Computed values

## adsorbed Al(C2H5)3 on Al-terminated RuAl(100)
r2SCAN+rVV10//rev-vdW-DF2 results
remark: the same calculation in rev-vdW-DF2 missed its lab check
energy of adsorption (negative = exothermic): -1.89 eV
formation energy relative to Al(s), CH4(g) and H2(g): 2.99 eV

## aqueous conversion of [Hf(HO2)(O2)(OH)3(H2O)]²⁻ (distorted pentagonal bipyramidal, singlet, ligand bound by 3 O, protonated at O) to [Hf(HO2)2(OH)4]²⁻ (octahedral, singlet, ligand bound by 2 O, protonated at O ×2), balanced by liquid water; ligand, in any protonation state: peroxide
ωB97M-V/SMD//B3LYP-D4 with no outer waters results
remark: not checked against measurements
standard ΔG at 25 °C: 1.4 kJ mol⁻¹

## NMe3 adsorbed on amorphous SiO2 with 4.1 F per nm², coverage 0.69 per nm², intact
r2SCAN+rVV10 results
remark: one small patch, and a learned potential made the glass; the surface is metastable, as it has a lower form
Q_Bader(adsorbate), net: 0.09 e
adsorption-induced vacuum level shift: -1.15 eV

## formation of the InHI⁺/I⁻ ion pair in electron collisions with free InHI2 molecules
ωB97M-V//ωB97X-D3(BJ) results
remark: not checked against measurements
thermochemical threshold at 0 K: 6.87 eV

## the reaction PF* → F* + P* on Al/Ir-terminated IrAl(110)
RPBE//rev-vdW-DF2 results
remark: not checked against measurements; an adsorbate has partly split
ΔE of reaction with adsorbates at infinite separation: -0.03 eV

## Sn on Ta's site in amorphous Cu50Ta50, mean over sites
r2SCAN results
remark: not checked against measurements; a learned potential made the glass; only 2 sites gave a value
E_sub (vs. bulk Sn and bulk Ta): 0.07 eV

## the gas-phase dissociation TiS⁺ → Ti + S⁺
ωB97M-V//ωB97X-D3(BJ) results
remark: not checked against measurements; a ground state's spin is unsure
dissociation energy at 0 K: 7.74 eV

## zinc-blende ZnSe in F-43m, substitutional tin on the selenium site (Sn_Se)
r2SCAN with HSE06 band edges results
remark: an unsure finite-size correction; may be too deep; the host's gap may be too narrow
(4+/2+) charge transition level above the VBM: 0.30 eV
(4+/2+) charge transition level below the CBM: 2.12 eV

## low-density a-InGaZnO4 (ρ = 5.53 g/cm³), O atom (bonded to 2 In and 1 Zn; 3.93 Å from the defect) at an O vacancy holding one H (charge -1; as H on metal; the missing O was bonded to 2 In and 1 Zn; nearest metals In at 2.0 Å, In at 2.1 Å, Zn at 2.7 Å, Zn at 3.5 Å and In at 3.6 Å)
r2SCAN results
remark: not checked against measurements; a learned potential made the glass; it may ionize in a larger cell; metals trap two of the electrons, and in HSE06 such forms are almost never as stable as charge +1; without the cell's charged background, about 0.2 eV higher per unit of positive charge; with the core hole its sign may differ
initial-state ΔBE(O 1s) vs. the O mean in the defect-free film: -0.51 eV
initial-state contribution to the O 1s binding energy shift, referenced to the same atom with no defect present: 0.12 eV

## single Cu adatom on Ru(0001) with Si in a quarter of its top layer
r2SCAN+rVV10 results
remark: this method missed its lab check on metal adatoms; the slab's magnetism may be an artefact; the added element's arrangement is assumed
energy change on adsorbing an isolated atom on the surface (negative if bound): -3.349 eV

## diamond cubic silicon, yttrium interstitial (Y_i), charge 0, spin 3/2, about Td symmetry, nucleus: Si with 4 Si at 2.30 to 2.35 Å, 4.86 Å from the atom with the most spin, mean of 4 alike
HSE06 results
remark: the ground state is unsure; probably depends on the cell's size; the isotropic part lacks core polarization
²⁹Si a_iso: -6.41 MHz
silicon-29 dipolar hyperfine coupling constant (A∥ − A_iso)/2: 0.15 MHz

## gas-phase protolysis NiCp2 + HCl → NiCpCl + CpH
ωB97X-D3(BJ) results
entropy of activation at 298 K and 1 bar relative to the separated reactants on the triplet path: -122.5 J/(mol K)
change in zero-point energy on going from the free reactants to the triplet transition state: -2.7 kJ mol⁻¹

## wurtzite zinc(II) oxide, nitrogen interstitial (N_i), N↑ − N↓ equivalent to 2 μB at q = +1 and 1 μB at q = 0
DD-r2SCAN results
remark: such barriers missed their lab check, and real ones can be far lower
classical thermal barrier for hole capture from the 1D configuration-coordinate model, starting charge state 0: 0.51 eV

## amorphous indium gallium zinc oxide with an atomic ratio of In:Ga:Zn = 1:1:2, O atom (of a hydroxyl; neighbours Ga at 1.89 Å (which has 4 O), Zn at 2.16 Å (3 O), In at 2.50 Å (6 O); H at 0.966 Å; 0.97 Å from the defect) at interstitial H (charge -1; as a hydroxyl; nearest metals Ga at 2.5 Å, Zn at 2.8 Å, In at 2.9 Å, Ga at 3.0 Å and Zn at 3.3 Å)
r2SCAN results
remark: not checked against measurements; a learned potential made the glass; metals trap two of the electrons, and in HSE06 such forms are almost never as stable as charge +1; includes a lasting rearrangement of the glass; without the cell's charged background, about 0.2 eV higher per unit of positive charge; with the core hole its sign may differ
initial-state ΔBE(O 1s) vs. the O mean in the defect-free film: 0.88 eV
initial-state contribution to the O 1s binding energy shift, referenced to the same atom with no defect present: 1.56 eV

## interfacial Ta in the Cu(111)/Ti-TiN(111) coincidence interface (Ti-terminated TiN), most stable site, solute coverage 1 atom per 0.66 nm², 4:3 coincidence cell, 30° rotation, TiN strained -2.4% and -2.4%
r2SCAN results
remark: an idealized interface, with no sites tried inside the TiN
shortest Ta-Cu distance from the solute: 2.52 Å
shortest Ta-Ti distance from the solute: 2.56 Å
q_Bader of the Ta solute: 0.63 e
local magnetic moment of the Ta solute from Hirshfeld analysis: 0.00 μB
volume of the Voronoi polyhedron around the Ta solute: 13.4 Å³

## YAl3N4 in Cm, substitutional zinc on the aluminum site (Zn_Al), ordered-alloy cell, site 2a, N coordination number 4, mean interatomic distance to these N atoms 1.96 Å
r2SCAN results
remark: this charge state isn't settled
net atomic charge of Zn from Bader analysis, defect charge state +3: 1.02 e
net atomic charge of Zn from Bader analysis, defect charge state 0: 1.03 e
net atomic charge of Zn from Bader analysis, defect charge state -1: 1.02 e